Computed values

Within HSE06+D3, C$_{4}$H$_{12}$F$_{4}$O$_{2}$Se$_{2}$Sn$_{2}$ (space group P$\bar{1}$, triclinic) (-1.2% uniaxial strain along [100]) is found to have a calculated band gap of 4.8 eV.
Pd5Ag2Cu2Sn3 (space group Imm2) (-1.2% uniaxial strain along [001]) was studied in HISS, where its calculated band gap equals 0.0 eV.
VMnFe$_{4}$ (space group F$\bar{4}$3m, cubic) (on the lattice of VMoFe4) was studied in BEEF-vdW (remark: doubtful), where its calculated band gap equals 0.0 eV.
Within DFT-HSE06, BaCaRuInO$_{6}$ (space group F$\bar{4}$3m, cubic) (remark: not the ground state) is found to have a calculated band gap of 2.4 eV.
Experimentally, TiO2 (Pbca) has a band gap of 3.2 eV (brookite). brookite titanium dioxide was studied in mBJ, where its calculated band gap equals 3.2 eV.
As measured, unstrained USi3 (cubic, Pm-3m) has a band gap of 0 eV (metallic, no gap). uranium trisilicide (space group Pm$\bar{3}$m, cubic) (+1% biaxial strain in the (001) plane) was studied in LDA+SOC, where its calculated band gap equals 0.0 eV.
Within DFT-HSE06, YAu$_{4}$Ga (space group Cmmm, orthorhombic) (on the lattice of YCu4Ga) is found to have a calculated band gap of 0.0 eV.
Within DFT-r2SCAN, LaScNb$_{2}$Si$_{2}$ (space group Ima2, orthorhombic) is found to have a calculated band gap of 0.0 eV.
antifluorite K2ReCl6 (space group Fm-3m) (-1.5% uniaxial strain along [001]) was studied in evGW@r2SCAN (remark: not the ground state), where its calculated band gap equals 4.7 eV.
Within CAM-B3LYP, MgIn$_{2}$SnAs$_{4}$ (space group Aem2, orthorhombic) is found to have a calculated band gap of 3.0 eV.
cubic ScPb$_{2}$TaO$_{6}$ (space group Fm$\bar{3}$m, cubic) was studied in DD-r2SCANH, where its calculated band gap equals 4.3 eV.
H$_{4}$PdO$_{2}$I$_{2}$ (space group Pmna, orthorhombic) (at 2.5 GPa) was studied in DFT-HSE06, where its calculated band gap equals 1.5 eV.